Simulation summary

Calculations on the reaction HCl* → Cl* + H* on Si-terminated tetragonal WSi2(112) precovered with 7.2 N per nm² (1.24 nm² cell) with r2SCAN+rVV10//rev-vdW-DF2 (remark: the same calculation in rev-vdW-DF2 missed its lab check on clean surfaces' barriers; the surface itself rearranges; an adsorbed state may be short-lived; the saddle has no imaginary mode on a rigid slab) yield an activation energy (E_a) relative to the adsorbed reactant state of 0.21 eV.

Calculations on CH3CH2I* dissociation to CH3CHI* and H* on the PhEt-covered Ru(0001) surface (1.3 PhEt/nm²) (1.59 nm² cell, PhEt: ethylbenzene) with rev-vdW-DF2 (remark: this method missed its lab check on clean surfaces' barriers; further bonds break past the saddle; the top lies below the separated reactants or products) yield an activation energy (E_a) relative to the adsorbed reactant state of 0.94 eV.

Calculations on the reaction CCHCHCHCHC* → 2 CHCHC* on Si/Ti-terminated C54-TiSi2(131) (axes a < b < c) with r2SCAN+rVV10//rev-vdW-DF2 (remark: the same calculation in rev-vdW-DF2 missed its lab check) yield an activation energy (E_a) relative to the adsorbed reactant state of 1.18 eV.

With RPBE//rev-vdW-DF2, we obtain for breakdown of IrCl(CO)3* into IrCl(CO)2* and CO* on an Ir(111) surface carrying a preadsorbed Zn layer of 15.5 atoms per nm² (supercell area of 1.03 nm²) (remark: it may split as it lands; the barrier may be too high, as the path starts above the reactants' lowest state; the path may rise further; only an estimate, as no saddle converged; further bonds break past the saddle) an activation energy (E_a) relative to the adsorbed reactant state of 0.78 eV.

With rev-vdW-DF2, we obtain for the reaction Al(CH3)2(Cp)* → Al(CH3)(Cp)* + CH3* on Al/Cu-terminated η2-CuAl(001) (axes b < c < a) (remark: this method missed its lab check) an activation energy (E_a) relative to the adsorbed reactant state of 0.08 eV and a TS energy vs. gas-phase reactant of -1.46 eV.

Calculations on the reaction C2H5* → C2H4* + H* on Al-terminated Ni2Al3(10-11) with RPBE//rev-vdW-DF2 yield an activation energy (E_a) relative to the adsorbed reactant state of 1.29 eV.

Calculations on the reaction PtO(cod)* → Pt(cod)* + O* on Pt(111) (cod: 1,5-cyclooctadiene) with rev-vdW-DF2 (remark: this method missed its lab check) yield an activation energy (E_a) relative to the adsorbed reactant state of 0.12 eV.

Calculations on HI* → H* + I* on Co/Si-terminated CoSi2(110) with RPBE//rev-vdW-DF2 yield an activation energy (E_a) relative to the adsorbed reactant state of 0.14 eV and a TS energy vs. gas-phase reactant of 0.06 eV.

With RPBE//rev-vdW-DF2, we obtain for the reaction Si3H8* → SiH3SiHSiH3* + H* on Si-terminated PtSi(011) (axes b < a < c) precovered with 3.8 CH3 per nm² (supercell area of 1.58 nm²) (remark: the reactant is unbound in this method, so this means little) an activation energy (E_a) relative to the adsorbed reactant state of 0.35 eV.

With RPBE//rev-vdW-DF2, we obtain for the reaction CH3OH* → CH3* + OH* on Mo(110) precovered with 2.3 (EtCp) per nm² (1.75 nm² cell) (remark: the reactant is unbound in this method, so this means little) an activation energy (E_a) relative to the adsorbed reactant state of 1.50 eV.

Calculations on the reaction Ti(N(CH3)2)2* → Ti(CH3NCH2)(N(CH3)2)* + H* on Si/Ti-terminated Ti5Si3(0001) with RPBE//rev-vdW-DF2 (remark: the program warned about an electronic state) yield an activation energy (E_a) relative to the adsorbed reactant state of 0.07 eV.

Calculations on the reaction Al(EtCp)(CH3)* → Al(CH3)* + (EtCp)* on Al/Ru-terminated RuAl(110) with RPBE//rev-vdW-DF2 (remark: an adsorbate's ring lies on the surface, and has nearly left its metal) yield an activation energy (E_a) relative to the adsorbed reactant state of 0.06 eV.

Calculations on the reaction SiHCl3* → SiHCl2* + Cl* on Si-terminated MnP-type RhSi(011) (axes b < a < c) precovered with 20.2 Rh per nm² (supercell area of 1.58 nm²) with optB88-vdW//rev-vdW-DF2 (remark: the same calculation in rev-vdW-DF2 missed its lab check on clean surfaces' barriers; an adsorbed state may be short-lived; it may split as it lands; the saddle is mainly another motion than the bond's breaking) yield an activation energy (E_a) relative to the adsorbed reactant state of 0.15 eV.

Calculations on the surface reaction Al(CH2CHCH2)(C2H5)_ads → Al(CH2CHCH2)_ads + C2H5_ads on NiAl(100), Al termination with optB88-vdW//rev-vdW-DF2 (remark: the same calculation in rev-vdW-DF2 missed its lab check; the barrier may be far too high, as the path may not begin at the reactant's lowest pose) yield an activation energy (E_a) relative to the adsorbed reactant state of 0.99 eV.

With optB88-vdW//rev-vdW-DF2, we obtain for the reaction CO2* → CO* + O* on Rh(100) (remark: the same calculation in rev-vdW-DF2 missed its lab check) an activation energy (E_a) relative to the adsorbed reactant state of 0.24 eV and a TS energy vs. gas-phase reactant of -0.16 eV.

With rev-vdW-DF2, we obtain for the elementary step CHNH2* → NH2* + CH* over Al/Cu-terminated CuAl2(101) (θ phase) (remark: this method missed its lab check) an activation energy (E_a) relative to the adsorbed reactant state of 1.07 eV.

Calculations on the reaction Al(EtCp)(CH3)2* → Al(EtCp)(CH3)* + CH3* on Al/Ir-terminated IrAl(110) with r2SCAN+rVV10//rev-vdW-DF2 (remark: the same calculation in rev-vdW-DF2 missed its lab check; an adsorbate's ring lies on the surface, and has nearly left its metal) yield an activation energy (E_a) relative to the adsorbed reactant state of 0.25 eV.

With rev-vdW-DF2, we obtain for the reaction H2* → 2 H* on Ni-terminated δ-Ni2Si(100) (axes b < a < c) precovered with 11.5 H per nm² (supercell area of 1.05 nm²) (remark: this method missed its lab check on clean surfaces' barriers) an activation energy (E_a) relative to the adsorbed reactant state of 0.54 eV, a reverse activation barrier from the separately adsorbed products of 0.10 eV, a TS energy vs. gas-phase reactant of 0.27 eV and a transition-state destabilisation relative to the clean surface, both energies referenced to the gas (positive = less stable) of 0.41 eV.

Calculations on the AlCl2–Cl bond-breaking step AlCl3* → AlCl2* + Cl* on Al-terminated Al3Ti(110) with 8.6 CH3 nm⁻² preadsorbed (supercell area of 1.4 nm²) with r2SCAN+rVV10//rev-vdW-DF2 (remark: the same calculation in rev-vdW-DF2 missed its lab check on clean surfaces' barriers; the surface itself rearranges; the layer rearranges into a lower form than its reference; an adsorbed state may be short-lived; the layer has a lower arrangement that the search missed; the barrier may be far too high, as the path may not begin at the reactant's lowest pose; counts from the reactant's rearranged layer; the top may be too high, as its layer is in a higher form than the reactant's; the layer is metastable; only an estimate, as no saddle converged) yield an activation energy (E_a) relative to the adsorbed reactant state of 1.91 eV.

Calculations on AlBr2Cl* → AlBr2* + Cl* on D0₂₃-ZrAl3(110), Al-terminated with optB88-vdW//rev-vdW-DF2 (remark: the same calculation in rev-vdW-DF2 missed its lab check) yield an activation energy (E_a) relative to the adsorbed reactant state of 0.11 eV and a TS energy vs. gas-phase reactant of -2.19 eV.

Calculations on CH3N(CH3)CH2CH(O)N(CH3)CH3(ads) → CH3N(CH3)CH(O)CHN(CH3)CH3(ads) + H(ads) on the Co(0001) surface with r2SCAN+rVV10//rev-vdW-DF2 (remark: the same calculation in rev-vdW-DF2 missed its lab check) yield an activation energy (E_a) relative to the adsorbed reactant state of 1.32 eV.

With r2SCAN+rVV10//rev-vdW-DF2, we obtain for the reaction Mo(HBr)(NH2)Br* → Mo(NH2)Br* + HBr* on Mo/N-terminated β-Mo2N(001) (remark: the same calculation in rev-vdW-DF2 missed its lab check) an activation energy (E_a) relative to the adsorbed reactant state of 0.15 eV.

Calculations on the reaction SiHCl3* → SiCl3* + H* on Si-terminated Mo3Si(110) precovered with 7.4 Br per nm² (1.35 nm² cell) with r2SCAN+rVV10//rev-vdW-DF2 (remark: the same calculation in rev-vdW-DF2 missed its lab check on clean surfaces' barriers; the layer rearranges into a higher form than its reference, and a lower one may exist; DFT didn't follow the whole path) yield an activation energy (E_a) relative to the adsorbed reactant state of 1.35 eV and a TS energy vs. gas-phase reactant of 1.00 eV.

Calculations on the reaction cyclo[CH(SiH2)CHCHCHCH]* → (Cp)* + SiH2* on Si-terminated Mo5Si3(110) with RPBE//rev-vdW-DF2 yield an activation energy (E_a) relative to the adsorbed reactant state of 0.98 eV.